Calculated properties

Q: What does r2SCAN ΔSCF on r2SCAN+rVV10 geometries give for a C atom (bonded to H, 2 C and Ru; one of 7 alike) of intact adsorbed Ru(EtCp)2 on amorphous HfO2 with 6.7 F per nm² (coverage 0.84 per nm²) (remark: not checked against measurements; one small patch, and a learned potential made the glass; the surface is metastable, as it has a lower form)?
A: The core-level C 1s binding-energy shift (relative to C bonded to H, 2 C and Ru in gaseous Ru(EtCp)2, a mean over 7 such atoms) is 0.25 eV, the initial-state part of the C 1s shift (relative to C bonded to H, 2 C and Ru in gaseous Ru(EtCp)2, a mean over 7 such atoms) is 1.08 eV and the final-state (screening) part of the C 1s shift (relative to C bonded to H, 2 C and Ru in gaseous Ru(EtCp)2, a mean over 7 such atoms) is -0.83 eV.